DFT results

Within harmonic transition-state theory on r2SCAN+rVV10//rev-vdW-DF2, the reaction MoOI2* → MoOI* + I* on Mo(321) (remark: the same calculation in rev-vdW-DF2 missed its lab check on barriers; a bond is so stretched that an adsorbate may be little more than its pieces) is found to have a log10(k1/s⁻¹), forward step, T = 200 °C of 11.5, a log10(k1/s⁻¹), forward step, T = 300 °C of 11.6 and a log10(k1/s⁻¹), forward step, T = 400 °C of 11.7.
the surface reaction CH3O_ads → HCHO_ads + H_ads on single-crystal Rh(211) was studied in harmonic transition-state theory on RPBE//rev-vdW-DF2, where its log10(k1/s⁻¹), forward step, T = 200 °C equals 6.4, its log10(k1/s⁻¹), forward step, T = 300 °C equals 7.5, its log10(k1/s⁻¹), forward step, T = 400 °C equals 8.2 and its base-10 logarithm of the per-site reverse rate constant in s⁻¹ at 300 °C and unit coverages equals 6.1.
Within harmonic transition-state theory on optB88-vdW//rev-vdW-DF2, AlClI* → AlCl* + I* on the Al-terminated Al3Ta(110) surface (remark: the same calculation in rev-vdW-DF2 missed its lab check on barriers) is found to have a log10(k1/s⁻¹), forward step, T = 200 °C of 6.9, a log10(k1/s⁻¹), forward step, T = 300 °C of 7.9, a log10(k1/s⁻¹), forward step, T = 400 °C of 8.6 and a base-10 logarithm of the per-site reverse rate constant in s⁻¹ at 300 °C and unit coverages of 11.1.
CH2OH(ads) → HCHO(ads) + H(ads) on NiAl(110) with mixed Al/Ni termination was studied in harmonic transition-state theory on r2SCAN+rVV10//rev-vdW-DF2 (remark: the same calculation in rev-vdW-DF2 missed its lab check on barriers), where its log10(k1/s⁻¹), forward step, T = 200 °C equals 8.9, its log10(k1/s⁻¹), forward step, T = 300 °C equals 9.6, its log10(k1/s⁻¹), forward step, T = 400 °C equals 10.1 and its base-10 logarithm of the per-site reverse rate constant in s⁻¹ at 300 °C and unit coverages equals 4.2.
the reaction AlCl3I* → AlCl2I* + Cl* on Al-terminated θ-CuAl2(001) was studied in harmonic transition-state theory on optB88-vdW//rev-vdW-DF2 (remark: the same calculation in rev-vdW-DF2 missed its lab check on barriers), where its log10(k1/s⁻¹), forward step, T = 200 °C equals 10.5, its log10(k1/s⁻¹), forward step, T = 300 °C equals 10.9, its log10(k1/s⁻¹), forward step, T = 400 °C equals 11.2 and its base-10 logarithm of the per-site reverse rate constant in s⁻¹ at 300 °C and unit coverages equals 8.7.
the reaction CH3C(O)2CHC(CH)O* + O* → CH3C(O)2CHC(C)O* + OH* on Ru(10-11) was studied in harmonic transition-state theory on rev-vdW-DF2 (remark: this method missed its lab check on barriers), where its log10 of the forward rate coefficient in s⁻¹ per surface site at 200 °C, for unit coverages of the reactants equals -3.5, its log10 of the forward rate coefficient in s⁻¹ per surface site at 300 °C, for unit coverages of the reactants equals -0.6, its log10 of the forward rate coefficient in s⁻¹ per surface site at 400 °C, for unit coverages of the reactants equals 1.4 and its base-10 logarithm of the per-site reverse rate constant in s⁻¹ at 300 °C and unit coverages equals -0.4.
Within harmonic transition-state theory on RPBE//rev-vdW-DF2, amidinate ligand loss Al(Me-amd)(C2H5)* → Al(C2H5)* + Me-amd* on mixed Al/Ir-terminated IrAl(110) (Me-amd: N,N'-dimethylacetamidinate) (remark: the saddle has no imaginary mode on a rigid slab) is found to have a log10(k1/s⁻¹), forward step, T = 200 °C of 11.9, a log10(k1/s⁻¹), forward step, T = 300 °C of 12.1, a log10(k1/s⁻¹), forward step, T = 400 °C of 12.3 and a base-10 logarithm of the per-site reverse rate constant in s⁻¹ at 300 °C and unit coverages of 8.1.
Within harmonic transition-state theory on RPBE//rev-vdW-DF2, the reaction SiClF2* → SiF2* + Cl* on Ru/Si-terminated CsCl-type RuSi(110) is found to have a log10(k1/s⁻¹), forward step, T = 200 °C of 4.0, a log10(k1/s⁻¹), forward step, T = 300 °C of 5.5, a log10(k1/s⁻¹), forward step, T = 400 °C of 6.6 and a base-10 logarithm of the per-site reverse rate constant in s⁻¹ at 300 °C and unit coverages of 9.6.
Within harmonic transition-state theory on optB88-vdW//rev-vdW-DF2, the CHCHCHCCHCO + O → CCHCHCCHCO + OH reaction with all species adsorbed on Ir(111) (remark: the same calculation in rev-vdW-DF2 missed its lab check on barriers) is found to have a log10 of the forward rate coefficient in s⁻¹ per surface site at 200 °C, for unit coverages of the reactants of -3.2, a log10 of the forward rate coefficient in s⁻¹ per surface site at 300 °C, for unit coverages of the reactants of -0.2, a log10 of the forward rate coefficient in s⁻¹ per surface site at 400 °C, for unit coverages of the reactants of 2.0 and a base-10 logarithm of the per-site reverse rate constant in s⁻¹ at 300 °C and unit coverages of 1.4.
Within harmonic transition-state theory on RPBE//rev-vdW-DF2, the reaction AlH(CH3CH(CH3)O)* → Al(CH3CH(CH3)O)* + H* on Al-terminated γ-TiAl(110) is found to have a log10(k1/s⁻¹), forward step, T = 200 °C of 7.4, a log10(k1/s⁻¹), forward step, T = 300 °C of 8.4, a log10(k1/s⁻¹), forward step, T = 400 °C of 9.0 and a base-10 logarithm of the per-site reverse rate constant in s⁻¹ at 300 °C and unit coverages of 6.6.
Within harmonic transition-state theory on r2SCAN+rVV10//rev-vdW-DF2, the reaction Ti(CH3CH(CH3)O)2* + H* → Ti(CH3CH(CH3)O)* + CH3CH(CH3)OH* on Si-terminated C49-TiSi2(021) (axes a < c < b) (remark: the same calculation in rev-vdW-DF2 missed its lab check on barriers; the surface itself rearranges; only an estimate, as no saddle converged) is found to have a log10 of the forward rate coefficient in s⁻¹ per surface site at 200 °C, for unit coverages of the reactants of -5.2, a log10 of the forward rate coefficient in s⁻¹ per surface site at 300 °C, for unit coverages of the reactants of -1.7 and a log10 of the forward rate coefficient in s⁻¹ per surface site at 400 °C, for unit coverages of the reactants of 0.7.
the reaction of adsorbed SiN(CH3)2 with adsorbed H to give adsorbed HN(CH3)2 and adsorbed Si on the Si-terminated (10-12) surface of TaSi2 was studied in harmonic transition-state theory on RPBE//rev-vdW-DF2 (remark: the saddle is only one stage's, and another may be higher; DFT didn't follow the whole path), where its log10 of the forward rate coefficient in s⁻¹ per surface site at 200 °C, for unit coverages of the reactants equals 0.0, its log10 of the forward rate coefficient in s⁻¹ per surface site at 300 °C, for unit coverages of the reactants equals 2.4, its log10 of the forward rate coefficient in s⁻¹ per surface site at 400 °C, for unit coverages of the reactants equals 4.0 and its base-10 logarithm of the per-site reverse rate constant in s⁻¹ at 300 °C and unit coverages equals 5.3.